Computed values

compound & symmetry & system & theory & remark & result \\
\hline
cubic SiC & F-43m & Al on Si's site at the Si core of the 30° Shockley partial, Burgers vector 1/6⟨112⟩, line along ⟨110⟩, glide plane (111), core structure: glide set, with its core atoms paired along the line, one defect per 12.3 Å of line & r2SCAN meta-GGA & - & Al nearest-neighbour distance at the dislocation core (q = +1) 1.89 Å; q_Löwdin(Al) at the dislocation core, defect charge q = +1 0.89 e; separation between the most favourable binding site and the centre of the dislocation core in charge state +1 0.6 Å; excess Voronoi cell volume in the defect-free core at its preferred segregation site (charge state +1) 11.9 % \\
a free-standing (001) film of 6 cation layers cut from tetragonal (P42/nmc) HfO2 & - & indexed on a 3.6 × 3.6 × 5.2 Å cell, with 2 HCl taken up on each face per 25 Å² cell & r2SCAN+rVV10 & not checked against measurements; the bare film is only metastable; sensitive to the arrangement of H & change in ionization potential relative to the bare film (from the bulk VBM, averaged over both surfaces) 0.88 eV \\
reaction 5/3 Ni2Al3(s) + NiCl2(g) → 13/3 NiAl(s) + 1/3 [AlCl3]2(g) & - & - & RPBE//rev-vdW-DF2 & this method missed its lab check, putting depositions too far uphill & ΔE$_{el}$ for the reaction -3.74 eV; thermodynamic driving force as ΔG of reaction at 200 °C, each gas at 1 bar -3.22 eV; thermodynamic driving force as ΔG of reaction at 300 °C, each gas at 1 bar -3.12 eV; thermodynamic driving force as ΔG of reaction at 400 °C, each gas at 1 bar -3.01 eV \\
clean Si$_{0.25}$Ge$_{0.75}$(001)-(2×1) surface & - & band of the scissor of BH2 bonded to Si (one mode per cell) at the reacting site after the step BH3(g) → BH2* + H* (at the two atoms of one dimer (bare Si and bare Si)), 2.5 nm² surface cell & r2SCAN+rVV10 & the product may have lower forms & ν̃_harm 1099 cm⁻¹; harmonic freq. (deuterated, H → D) 847 cm⁻¹ \\
gas-phase ligand exchange between Hf(CH$_3$)$_3$Cl and Al(CH$_3$)$_3$ to form Hf(CH$_3$)$_4$ and Al(CH$_3$)$_2$Cl & - & - & collision-limit rate theory on PW6B95-D3(BJ)//ωB97X-D3(BJ) & not checked against measurements; no saddle was found, and the real rate may be far lower & upper bound on log10 k$_{HPL}$ at 100 °C (k in cm³/molecule/s) -15.7; upper bound on log10 k$_{HPL}$ at 200 °C (k in cm³/molecule/s) -14.3; upper bound on log10 k$_{HPL}$ at 300 °C (k in cm³/molecule/s) -13.4; upper bound on log10 k$_{HPL}$ at 400 °C (k in cm³/molecule/s) -12.8 \\
amorphous phase of In-Ga-Zn-O with 2:1:3 cation stoichiometry & - & O atom (bonded to 1 In, 1 Ga and 2 Zn; 3.24 Å from the defect) at an O vacancy (charge 0; the missing O was bonded to 2 In and 1 Zn; nearest metals In at 1.7 Å, In at 2.2 Å, Zn at 2.4 Å, In at 3.0 Å and In at 3.1 Å) & LAK on r2SCAN geometries & such values missed their lab check; a learned potential made the glass; the sign means little, as η is near 1 & NQCC C_Q for ¹⁷O -2.02 MHz \\
fluorine-passivated Si(100)-2×1 surface with a single F on every dimer atom & - & Cl atom (bonded to Ta; Cl-Ta 2.37 Å; one of 4 alike) of intact adsorbed TaCl5, surface coverage 0.85 nm⁻² & HSE06 ΔSCF on r2SCAN+rVV10 geometries & not checked against measurements & core-level Cl 2p3/2 binding-energy shift relative to Cl bonded to Ta in gaseous TaCl$_5$, a mean over 5 such atoms -1.22 eV \\
amorphous phase of In-Ga-Zn-O with 1:4:1 cation stoichiometry & - & O atom (bonded to 2 In and 1 Ga at 1.84 to 2.33 Å), non-defective cell, melt-quench realization 5 & r2SCAN with semicore states & such values missed their lab check; a learned potential made the glass & NQCC C_Q for ¹⁷O 4.68 MHz \\
amorphous phase of In-Ga-Zn-O with 5:1:3 cation stoichiometry & - & O atom (bonded to 3 In; to 4 In without the defect; 1.54 Å from the defect) at an O vacancy holding two H (charge +2; as one H on metal and a hydroxyl; the missing O was bonded to 2 In and 2 Zn; nearest metals In at 1.9 Å, Zn at 2.1 Å, Zn at 2.2 Å, In at 2.6 Å and Zn at 3.7 Å) & HSE06 on r2SCAN geometries & such values missed their lab check; a learned potential made the glass & NQCC C_Q for ¹⁷O -4.28 MHz \\
GeO$_2$ in non-crystalline form & - & reaction Ge-O + HBr → Ge-Br + H-O of one molecule with one Ge-O bond, scission of a representative 1.75 Å bond, with 4 O around the attacked germanium and 2 Ge subtending 135° at the leaving oxygen & r2SCAN+rVV10 & a learned potential made the glass; the attacked bond doesn't fully break & zero-point contribution to the energy of reaction (referenced to the isolated molecule and pristine glass) 0.15 eV \\
amorphous HfO$_2$ on an amorphous InGa$_3$Zn$_2$O$_8$ substrate & - & In atom (bonded to 5 O at 2.07 to 2.33 Å; 2.9 Å from the defect's centre; 2.2 Å into the amorphous InGa3Zn2O8 from the interface) at a Ga vacancy with added 2 H (charge -1; 2.9 Å into the amorphous InGa3Zn2O8 from the interface) in a stack & r2SCAN ΔSCF on HSE06 geometries & atoms' shifts narrowly missed their lab check; one small model of the interface; includes a wider rearrangement of the stack & In 3d binding energy shift relative to the average inside the defect-free amorphous InGa$_3$Zn$_2$O$_8$ -0.02 eV \\
CoCl$_2$(10-14) plus one CoCl$_2$ unit & - & reaction Co* + 2 Cl* + 2 THF(g) → CoCl2(THF)2(g) at the added Co atom (originally bonded to 4 Cl), 1.49 nm² supercell & RPBE//r2SCAN+rVV10 & not checked against measurements; its electronic state is in doubt & energy change of the overall reaction per etched atom -0.52 eV \\
amorphous phase of In-Ga-Zn-O with 3:2:1 cation stoichiometry & - & In atom (bonded to 6 O at 2.07 to 2.29 Å) (the lower in coupling of 2 such), non-defective cell, melt-quench realization 5 & r2SCAN with semicore states & such values missed their lab check, which had only other elements; a learned potential made the glass & ¹¹⁵In nuclear quadrupole coupling constant (C_Q) -283 MHz \\
low-density non-crystalline InGaZnO$_4$ (mass density 4.75 g/cm³) & - & O atom (neighbours Ga at 1.84 Å (which has 4 O), Zn at 1.91 Å (4 O), In at 2.00 Å (5 O)), pristine structure from quench run 7, 1 eV line broadening, absolute energy scale set by the measured peak of ZnO & r2SCAN with a full core hole & not checked against measurements; a learned potential made the glass & oxygen K-edge photoabsorption cross section at peak 1 of 3 0.85 Mb; O K-edge absorption cross section at the 2nd of 3 peaks 0.89 Mb; photoabsorption cross-section σ at the 3rd of 3 O K-edge peaks 0.81 Mb \\
Al substitution for Si at the Si-terminated NiSi$_2$(111) ∥ Ti-terminated TiN(111) CSL interface & - & solute at the most compressed of the Si sites, 0.88 nm² of interface per solute, matching 7:12 surface unit cells, rotated 10.9°, TiN at -2.8% and -2.8% strain & r2SCAN meta-GGA & not checked against measurements; an idealized interface, with no sites tried inside the TiN & impurity segregation energy with respect to a substitutional lattice site in bulk NiSi$_2$ (negative if bound) 0.28 eV \\
MoBr$_3$–Br bond-breaking step MoBr$_4$* → MoBr$_3$* + Br* on Si-terminated Mo$_3$Si(110) with 7.4 CH$_3$ nm⁻² preadsorbed & - & supercell area of 1.35 nm² & r2SCAN+rVV10//rev-vdW-DF2 & the same calculation in rev-vdW-DF2 missed its lab check on clean surfaces' barriers; the layer has a lower arrangement that the search missed; the barrier may be far too high, as the top wasn't joined to the reactant; no saddle, as the path falls straight to the products & forward barrier on the proposed reaction coordinate, measured from the adsorbed reactant 0.71 eV \\
cubic Ta & Im-3m & K diffusion via vacancies, substitutional on the Ta site, paired with V_Ta & r2SCAN meta-GGA & not checked against measurements; may not be converged with the cell's size & solute–vacancy binding energy (positive = attractive) 1.73 eV \\
Al$_2$O$_3$ layer on the (0001) surface of Al$_{0.25}$Ga$_{0.75}$N & - & O atom (bonded to 2 Al at 1.82 to 1.86 Å and 1 Ga at 2.06 Å; 2.8 Å from the defect's centre; 0.8 Å into the amorphous Al2O3 from the interface at the Ga face (0001) of Al0.25Ga0.75N) at an N vacancy with added F (charge 0; 0.6 Å into the Al0.25Ga0.75N from the interface at the Ga face (0001) of Al0.25Ga0.75N) in a stack & PBEsol ΔSCF on HSE06 geometries & atoms' shifts narrowly missed their lab check; one small model of the interface; the glass has partly ordered & defect-induced shift in the O 1s binding energy of the same atom -0.38 eV; O 1s initial-state shift referenced to the same atom without the defect -0.14 eV; contribution of final-state screening to the oxygen 1s XPS shift compared with the same atom without the defect -0.24 eV \\
bare SnO$_2$(110) in the rutile structure & - & ordered monolayer of the thiol C11H24OS (R-SH → RS* + H*, R = 11-hydroxyundecyl, H* on a surface anion) & BEEF-vdW on rev-vdW-DF2 geometries & this kind of calculation missed its lab check; sensitive to the slab's thickness & energetically most favorable coverage on a per-molecule basis (out of 2.33, 3.11 and 4.66) 2.33 molecules/nm² \\
water attack on the SiN_x model cluster SiF$_3$-NHSiH$_3$ in the aqueous phase with rupture of the Si–N bond & - & etchant at 1 mol/L, no additional explicit waters, associative path & ωB97M-V/C-PCM//B3LYP-D4 & this method missed its lab check & G(reactant complex) − G(separated reactants) at 25 °C 12.9 kJ mol⁻¹; activation free energy ΔG‡ from the isolated reactants to TS1 at 25 °C (H transfer with formation of the Si-O bond) 103.8 kJ mol⁻¹; ΔG$_{IM}$ relative to the sum of the isolated reactants (adduct intermediate, T = 25 °C) -24.9 kJ mol⁻¹; ΔG(isolated reactants → transition state 2) for cleavage of the Si–N bond at 25 °C -9.1 kJ mol⁻¹; ΔG of the product complex vs. separated reactants (25 °C) -13.7 kJ mol⁻¹ \\
O vacancy near the amorphous Al$_2$O$_3$/amorphous SiO$_2$ interface & - & 0.5 Å from interface 2 on the amorphous Al$_2$O$_3$ side & HISS & one site in one model; shallow levels aren't counted; includes a wider rearrangement of the stack; a lower structure may be missing & stable charge state q at E$_F$ = E$_V$ (amorphous Al$_2$O$_3$) 2 e; equilibrium charge state at E$_F$ = E$_C$ in a-Al$_2$O$_3$ 0.00 e \\
SiH$_3$N(CH$_3$)$_2$* → N(CH$_3$)$_2$* + SiH$_3$* step on Si-terminated tetragonal-phase MoSi$_2$(112) at a (CH$_3$)$_3$CN pre-coverage of 2.4 nm⁻² & - & supercell area of 1.65 nm² & harmonic transition-state theory on RPBE//rev-vdW-DF2 & DFT didn't follow the whole path; may be too fast, as any rise to the separated fragments isn't counted; the reactant is unbound in this method, so this means little & base-10 logarithm of the forward reaction rate constant in s⁻¹ at 200 °C -13.8; base-10 logarithm of the forward reaction rate constant in s⁻¹ at 300 °C -9.7; base-10 logarithm of the forward reaction rate constant in s⁻¹ at 400 °C -6.8 \\
a single Ti adatom on Au(111) & - & - & r2SCAN+rVV10 & the adatom is metastable, as it's lower once it enters or rearranges the surface & distance to the closest Au atom at the energetically most favorable site 2.53 Å; height above the topmost atom of the clean surface at the most stable adsorption site 1.80 Å; atoms-in-molecules (AIM) charge at the lowest-energy site 1.25 e; absolute Hirshfeld spin moment of the adatom at its most stable site 1.78 Bohr magnetons \\
polar orthorhombic (Pca21) HfO2 with Mg on 3.12% of the cation sites and Ta on 6.25% of the cation sites & - & stress-free, one quasi-random Hf29Ta2MgO64 cell & HSE06 hybrid DFT & - & mean static dielectric constant at fixed strain 21.4; long-axis (a) static dielectric constant, strain-clamped 18.8; strain-clamped static dielectric constant ε$_{bb}$ 23.3; static dielectric constant along the polar c axis at fixed strain 22.0 \\
amorphous In-Zn oxide (In:Zn = 5:1) & - & Zn atom (bonded to 4 O at 1.85 to 2.00 Å), defect-free, quenched sample 4 & LAK on r2SCAN geometries & such values missed their lab check; a learned potential made the glass & QCC C_Q for Zn-67 24.7 MHz \\
orthorhombic (Pca2_1) ZrO$_2$(001) ferroelectric capacitor with W(110) electrodes at zero bias & - & 8 cation planes thick, bcc W strained to fit the film, abrupt single-domain model, polarization counted from cubic fluorite, with 1 O removed for each outermost cation at its top interface, polarized toward the top interface & RPBE on r2SCAN+rVV10 geometries & not checked against measurements; includes any change in the interface's reconstruction & uncorrected oxygen removal energy at the stoichiometric interface with respect to O$_2$ at 0 K 3.99 eV per O removed \\
cubic CoAl intermetallic & Pm-3m & Ar trapped at a vacancy of Al, Ar with 8 Co and 6 Al neighbors, including vacancy formation, chemical potentials from gaseous Ar and pure Al & RPBE on rescaled r2SCAN geometries & not checked against measurements; run without spin, though r2SCAN would give the crystal moments & solution energy without ZPE correction 9.60 eV; energy of solution corrected for zero-point vibrations using r2SCAN frequencies 9.63 eV \\
α-CaF$_2$ & - & Sn$_\text{i}$ migration, path: the lowest for long-range travel, charge 0 & DD-r2SCAN & depends on the cell's size; not checked against measurements & migration energy 1.22 eV \\
interstitial Rh in Si-rich a-SiN:H (13 at.% H) & - & net charge +1, Fermi energy at midgap, cell average over ground-state sites & HSE06 on r2SCAN geometries & not checked against measurements; the glass is a bond-switching model; the glass settled further in some cells & E$_{sol}$ (ref. free Rh atom) -3.81 eV \\
hydroxylated anatase TiO2(001), with 4.7 terminal OH per nm² & - & reaction O-H* + TiBr4 → O-TiBr3* + HBr (first ligand exchange), 1.28 nm² cell & r2SCAN+rVV10 & - & Ti-O internuclear distance across the new bond in the optimized product structure 1.76 Å \\
Ag at the Σ5 (001) twist GB in fcc Ir & - & substitutional at the most compressed Ir site, one solute per 0.74 nm² & r2SCAN meta-GGA & this method missed its lab check & solute segregation energy, referenced to a substitutional site in bulk Ir (negative values favour segregation) -0.05 eV \\
p(2×1)-O/Mo(110) (0.5 ML, threefold hollow) & - & C atom (in C4H9O; bonded to 3 H and C; one of 3 alike) of reacted Hf(OtBu)4 (split into C12H27HfO3 (on O) and C4H9O (on Mo)), surface coverage 0.55 nm⁻² & r2SCAN ΔSCF on r2SCAN+rVV10 geometries & its lab check passed, but had no case like this; other products may be lower & C 1s binding energy (referenced to the Fermi level, calibrated to one measured line) 284.27 eV \\